Q: What does AFQMC on cohesion (with the RPA's size correction) give for K3I2Br (space group P-3m1)?
A: The AFQMC cohesive energy is 2.96 eV per atom and the correlation share of E_coh is 26 %.

Task: estimate the r²SCAN+rVV10 result for NH3 (space group P213).
Answer: B0 10 GPa
Experiment gives NH3 (P213) a bulk modulus of 7.56 GPa (ice).

Q: What does r2SCAN give for Li2InAlS4 (space group I-4)?
A: The B0 is 45 GPa.

Task: estimate the HSE06 result for CdCsAs (space group P4/nmm).
Answer: calculated minimum direct band gap 0.89 eV